Computed values

crystal	system	method	remark	shift of the vacuum level by the adsorbate (relative to the adsorbate-free surface) [eV]
α-cristobalite SiO2(101) slab with single (Q3) silanols at a coverage of 4.9 nm⁻²	reacted CF2 (turned into CHF2O (with OH from the slab, on Si)), coverage 0.61 per nm²	r²SCAN on r²SCAN+rVV10 geometries	other products may be lower	0.25